Simulation summary

Q: What does r²SCAN give for V2Os (P-3m1)?
A: The volume is 13.4 Å³ per atom.